Simulation summary

Crystal, Space group, Functional, Magnetic anisotropy constant K [MJ/m³], Magneto-crystalline anisotropy energy E_MCA [meV per magnetic atom]
MnCsCl3, R-3m, r2SCAN + spin-orbit coupling, -0.10, -0.087